DFT results

1. orthorhombic Pb2Sn2Se2STe (No. 25): PBEsol ΔE_mix vs. Pmm2 Pb2Sn2S3Te and Pmm2 Pb2Sn2Se3Te -6.413 meV per atom
2. orthorhombic Mo5RuAgAl (No. 25), neutral silver vacancy, 32-atom host supercell, chemical potentials taken from the elemental phases: r2SCAN ΔEf 1.2 eV
3. tetragonal SrHN (No. 107), (110)-oriented surface, film thickness 15.9 Å: HISS electron affinity χ 0.9 eV
4. W4Cr5 (I4/mmm): r2SCAN length of lattice vector a 8.990 Å, lattice parameter c 3.015 Å
5. triclinic Au3Ge2 (No. 2), (100)-oriented surface, film thickness 19.5 Å: r2SCAN average DOS within approximately ±0.2 eV of the Fermi level 0.323 states/eV per atom
6. triclinic Ca2Ti3PbO10 (No. 2): r2SCAN formation energy from the elements -2.9 eV atom⁻¹
7. TiInNi2O6 (R3): PBEsol net spin moment 0.3 μ_B/atom
8. trigonal CaInVF6 (No. 149), neutral interstitial neon atom, 27-atom host supercell: HLE16 calculated ε(lowest unoccupied) − ε(highest occupied) 0.252 eV
9. Zn4CuAg3 (R-3m): r2SCAN bulk modulus K 109 GPa
10. P4N6O (Pnnm): HSE06 calculated largest eigenvalue gap in the neighborhood of the Fermi level 6.042 eV, calculated ε(lowest unoccupied) − ε(highest occupied) 6.042 eV
11. Sr2Ga3 (Cmcm), (001) surface, 4.3 Å film: r2SCAN+D3(BJ) work function φ 2.6 eV
12. C15 NbCr2 (No. 227), platinum-for-niobium substitution, site fraction 1/8: rev-vdW-DF2 (remark: doubtful: it includes the strain energy of another functional's geometry) energy of substitution -0.5 eV
13. scheelite-type BaMoO4 (No. 88), (001)-oriented surface, film thickness 12.6 Å: v2-sregTM valence band maximum below the vacuum level 7.0 eV
14. AgAlSe2 (R-3m), (11-20) surface, 5.6 Å film: PBEsol valence band maximum below the vacuum level 5.6 eV
15. monoclinic CdHg6SeTe4S2 (No. 8): LDA (remark: doubtful: it includes the strain energy of another functional's geometry) formation energy from the elements -0.2 eV atom⁻¹
16. tetragonal W2IrCo (No. 123), neutral iridium-on-cobalt antisite defect, 32-atom host supercell: r2SCAN average DOS within approximately ±0.4 eV of the Fermi level 0.510 states/eV per atom
17. trigonal Co3Si2Ge (No. 164): PBEsol+DMFT largest screened d-shell local moment in the paramagnetic phase 0.287 μ_B, maximum equal-time d-shell moment 1.334 μ_B, ratio of the quasiparticle effective mass to the band mass 1.476
18. triclinic Li6Nb2PO6 (No. 1), well-separated dopants: WC (remark: doubtful) calculated largest eigenvalue gap in the neighborhood of the Fermi level 0.953 eV
19. tetragonal NbRh2Cu (No. 123): vdW-DF2 average DOS within approximately ±0.4 eV of the Fermi level 0.365 states/eV per atom
20. Li2BaGeO4 (I-42m), Ga substituting for Ge, 25% Ga: PBEsol (remark: doubtful: the moment doesn't fit the electron count, so bands are partly filled on this k-mesh) net spin magnetic moment per cell 0.811 μ_B, largest atomic spin magnetic moment 0.140 μ_B
21. Sc3Ni2Ga (P4/mmm): HSE06 average DOS within approximately ±0.2 eV of the Fermi level 0.450 states/eV per atom
22. tetragonal Pd2Zn5 (No. 127), (100)-oriented surface, film thickness 13.1 Å: HSE06 calculated bandgap 0.0 eV
23. Ti3FeIr2 (P4/mmm), (110) surface, 8.2 Å film: r2SCAN (remark: doubtful) average DOS within approximately ±0.2 eV of the Fermi level 0.651 states/eV per atom, spin polarization near the Fermi level -22.39 %, largest atomic spin magnetic moment 2.590 μ_B
24. orthorhombic MgHgSi2As4 (No. 40): r2SCAN G_Hill 27.27 GPa, Young's modulus E in the Hill approximation 71.21 GPa, Poisson's ratio νH in the Hill approximation 0.306, isotropic aggregate VP 4.406 km/s, aggregate shear-wave velocity VS 2.331 km/s, elastic Debye temperature θD 268.8 K